DFT results

* amorphous SiO2 film surface with an areal OH density of 4.1/nm², reaction Mo(CO)6 → Mo(CO)5* + CO at a full inhibitor layer of butylphosphonic acid (bound by BuPO3H2 + OH* → PC4H10O3* + H2O; 3.4 per nm²), less one molecule per cell,, supercell area 1.45 nm², p_gas = 10 Pa: transition-state theory on rev-vdW-DF2//r²SCAN+rVV10 (remark: not checked against measurements; from a constrained structure, not a true saddle; one patch of a glass that a learned potential made; the slab has a lower form; with estimated vibrations) common logarithm of the net per-site reaction rate in s⁻¹ at 150 °C, competition from other reactions ignored -22.1, common logarithm of the net per-site reaction rate in s⁻¹ at 250 °C, competition from other reactions ignored -17.9, common logarithm of the net per-site reaction rate in s⁻¹ at 350 °C, competition from other reactions ignored -15.1